* PdNi2B (space group #63): PET-OMat-S (machine-learned potential) volume 10.5 Å³ per atom